Calculated properties

Q: What does DD-PBE0 on HSE06 geometries give for a Be-for-Si substitution paired with a B-for-C substitution in 4H-SiC (4H polytype, charge -2, spin 1/2, on the hexagonal site of Si and the quasi-cubic site of C, about Cs symmetry, nucleus: Si with 3 C at 1.89 to 1.91 Å and 1 B at 1.91 Å, 1.91 Å from the atom with the most spin, mean of 2 alike) (remark: the isotropic part lacks core polarization)?
A: The A_iso(²⁹Si) is 18.8 MHz and the A_dip(²⁹Si) (A∥ = A_iso + 2A_dip) is -1.85 MHz.

Q: What does hybrid DFT (HSE06) give for a N-for-O substitution paired with a F-for-O substitution in zircon-type HfSiO4 (charge -1, spin 1/2, about Cs symmetry, nucleus: Si with 1 N at 1.63 Å, 2 O at 1.65 Å and 1 Si at 2.64 Å, with the most spin) (remark: this charge is never the stable one; the isotropic part lacks core polarization)?
A: The A_iso(²⁹Si) is -526 MHz and the A_dip(²⁹Si) (A∥ = A_iso + 2A_dip) is -46.7 MHz.

Q: What does r2SCAN on HSE06 geometries give for a P-for-Si substitution paired with an Al-for-Si substitution in sinoite (Si2N2O) (charge +1, spin 1/2, about C1 symmetry, nucleus: Si with 1 O at 1.62 Å and 3 N at 1.70 to 1.76 Å, 1.76 Å from the atom with the most spin) (remark: the isotropic part lacks core polarization)?
A: The A_iso(²⁹Si) is 23.1 MHz and the A_dip(²⁹Si) (A∥ = A_iso + 2A_dip) is 0.18 MHz.

Q: What does PBEsol on HSE06 geometries give for Se on a lattice site paired with Ge on a lattice site in diamond cubic Si [#227] (charge +1, spin 1/2, about C3v symmetry, nucleus: Si with 4 Si at 2.35 to 2.36 Å, 7.93 Å from the atom with the most spin, mean of 3 alike) (remark: probably depends on the cell's size; the isotropic part lacks core polarization)?
A: The A_iso(²⁹Si) is -8.71 MHz and the A_dip(²⁹Si) (A∥ = A_iso + 2A_dip) is -0.46 MHz.

Task: estimate the r2SCAN on HSE06 geometries result for Ir on Si's site in β-Si3N4 [P63/m] (charge -2, spin 1/2, about C1 symmetry, nucleus: Si with 4 N at 1.64 to 1.76 Å, 3.14 Å from the atom with the most spin) (remark: the ground state is unsure; the isotropic part lacks core polarization).
Answer: A_iso(²⁹Si) 9.17 MHz and A_dip(²⁹Si) (A∥ = A_iso + 2A_dip) -1.01 MHz

Task: estimate the r2SCAN on HSE06 geometries result for S on O's site next to Sn on Si's site in α-quartz SiO2 [P3221] (charge -1, spin 1/2, about C1 symmetry, nucleus: Si with 4 O at 1.57 to 1.63 Å, 3.37 Å from the atom with the most spin) (remark: the isotropic part lacks core polarization).
Answer: A_iso(²⁹Si) -9.26 MHz and A_dip(²⁹Si) (A∥ = A_iso + 2A_dip) -0.48 MHz